Calculated properties

* monoclinic CdGa4O7 (space group C2/c, No. 15), (111) surface plane: r²SCAN γ_surf 1.17 J/m²
* Sc2Zr3N4 (space group C2/m), (010) surface: r²SCAN γ_surf 1.51 J/m²